Simulation summary

amorphous InGaZnO4 of low density (5.53 g/cm³), O atom (bonded to 1 Ga and 2 Zn; 3.65 Å from the defect) at interstitial H (charge +1; as a hydroxyl; nearest metals In at 2.6 Å, Zn at 2.7 Å, In at 2.8 Å, Ga at 3.0 Å and In at 3.1 Å); HSE06 on r²SCAN geometries (remark: such values missed their lab check; a learned potential made the glass); quadrupole coupling C_Q of ¹⁷O: 5.14 MHz
alpha-quartz silica, pair made of Si-site Ge and Si-site B, charge 0, spin 1/2, about C1 symmetry, nucleus: Si with 4 O at 1.61 Å, 4.26 Å from the atom with the most spin; HSE06 (remark: the isotropic part lacks core polarization); principal ²⁹Si hyperfine value (smallest in size): -0.02 MHz; principal ²⁹Si hyperfine value (middle in size): -0.05 MHz; principal ²⁹Si hyperfine value (largest in size): -0.85 MHz